Simulation summary

With DFT (r2SCAN), we obtain for the ZrNi3Si2 (100) surface (C2/m, no. 12) (remark: on the first side of (100), O next to Zr, H to Ni and Zr) a H2O dissociation barrier relative to the adsorbed molecule at the r2SCAN level of 0.38 eV and a TS energy for H2O bond scission calculated with the r2SCAN meta-GGA of -0.779 eV.